{"formula": "Ti4SnTe8", "sg": "R-3m", "case": "neutral Ti vacancy (VTi) (site 2 of 2), relative to the pure elements, supercell of 26 atoms", "xc": "vdW-DF2", "remark": "doubtful: it includes the strain energy of another functional's geometry", "formation energy [eV]": 2.08}
{"formula": "CuPd6AuSn4", "sg": "P-3m1", "case": "(10-10) facet, t_film = 11.7 Å", "xc": "HSEsol", "remark": "doubtful: it includes the strain energy of another functional's geometry", "γ_surf [J m⁻²]": 1.36}
{"formula": "15R-ZnS", "sg": "R3m", "xc": "vdW-DF2", "computed width of the largest electronic gap close to E_F [eV]": 2.395, "computed HOMO-LUMO gap [eV]": 2.395, "measured": "ZnS (phase not stated): band gap 3.6 eV (300 K)"}
{"formula": "Ga4Al4Te3Se5", "sg": "P3m1", "case": "neutral Te vacancy (VTe) (site 1 of 3), relative to the pure elements, supercell of 48 atoms", "xc": "rev-vdW-DF2", "remark": "doubtful: it includes the strain energy of another functional's geometry", "formation energy [eV]": 1.52}
{"formula": "TiNi2CuAl2", "sg": "Amm2", "case": "(010) facet, t_film = 4.2 Å", "xc": "r2SCAN", "work function Φ [eV]": 4.66}
{"formula": "Hf2MnIn", "sg": "P4/mmm", "case": "(110) facet, t_film = 6.6 Å", "xc": "PBEsol", "γ_surf [J m⁻²]": 1.86}
{"formula": "Ga3NAs2", "sg": "C2221", "case": "In substituting for Ga (next to 2 N), 1 in 12", "xc": "r2SCAN", "substitution energy [eV]": 0.39}
{"formula": "Nb5Fe", "sg": "P4/mmm", "xc": "PBEsol", "DOS near E_F (about ±0.4 eV) [states/eV per atom]": 0.987, "spin polarization near E_F [%]": 6.37, "largest on-site spin moment [μB]": 0.960}
{"formula": "SrTa4O11", "sg": "P6322", "case": "Cr substituting for Ta (site 1 of 2), 1 in 8", "xc": "r2SCAN+rVV10", "substitution energy [eV]": 5.68}
{"formula": "In3As2Sb", "sg": "P63mc", "case": "Sn substituting for As (site 1 of 2), 1 in 12", "xc": "vdW-DF", "remark": "doubtful: it includes the strain energy of another functional's geometry", "substitution energy [eV]": 0.97}
{"formula": "TiMo3Ga2C2", "sg": "P3m1", "case": "(11-20) surface, 4.5 Å film", "xc": "PBEsol", "γ_surf [J m⁻²]": 2.61}
{"formula": "ScCu9Al2", "sg": "C2/m", "case": "neutral Al on the Cu site (AlCu) (7-fold site), relative to the pure elements, supercell of 36 atoms", "xc": "PET-OMAD-S (machine-learned potential)", "formation energy [eV]": -0.64}
{"formula": "W2V2S5Te3", "sg": "P3m1", "case": "neutral Cu interstitial, 36-atom cell", "xc": "rVV10", "maximum atomic displacement in the host lattice [angstrom]": 0.240}
{"formula": "SrMg2Zn2In2", "sg": "R-3m", "case": "(11-20) facet, t_film = 4.6 Å", "xc": "r2SCAN", "remark": "doubtful", "DOS near E_F (about ±0.2 eV) [states/eV per atom]": 0.581}
{"formula": "VAu", "sg": "P2_1/m", "case": "(010) facet, t_film = 6.9 Å", "xc": "r2SCAN", "nearest-neighbor distance averaged over all atoms [angstrom]": 2.430, "separation of the film's two opposite outermost atomic planes [angstrom]": 7.679, "shortest interatomic distance [angstrom]": 2.116}
{"formula": "Hf6PdAs2", "sg": "P31m", "xc": "PBEsol+DMFT", "maximum long-time d-shell magnetic moment in the paramagnetic phase [μB]": 0.000, "maximum instantaneous local moment of a d shell [μB]": 0.898}
{"formula": "Ba6Cu3Al2Ga19", "sg": "P2", "case": "large pair separation", "xc": "rev-vdW-DF2", "remark": "doubtful", "DOS near E_F (about ±0.4 eV) [states/eV per atom]": 0.349}
{"formula": "Zr2Ir3PtSi4", "sg": "C222", "case": "substitutional Hf impurity at the Zr site (HfZr), substituted fraction x = 1/6", "xc": "r2SCAN-L", "DOS near E_F (about ±0.4 eV) [states/eV per atom]": 0.390}
{"formula": "Ru2IrCo2", "sg": "Cm", "xc": "r2SCAN", "computed bandgap [eV]": 0.00}
{"formula": "Ba2YB2O6Cl", "sg": "P2_1/m", "case": "substitutional Sr impurity at the Y site (SrY), substituted fraction x = 1/4", "xc": "PBEsol", "substitution energy [eV]": 4.18}
{"formula": "Y8SbAs3Te4", "sg": "R-3m", "case": "neutral Y interstitial, 32-atom cell", "xc": "PBEsol", "DOS near E_F (about ±0.4 eV) [states/eV per atom]": 0.467}
{"formula": "Co2Pt", "sg": "I4_1/amd", "case": "(001) facet, t_film = 21.9 Å", "xc": "PBEsol", "net magnetization [μB per atom]": 1.32}
{"formula": "LaPd4Sn2", "sg": "P4_2/mnm", "case": "(100) facet, t_film = 8.0 Å", "xc": "MS0", "work function Φ [eV]": 3.84}
{"formula": "YNi2SiP", "sg": "I4mm", "xc": "MACE-MPA-0 (machine-learned potential)", "volume [Å^3/atom]": 14.7}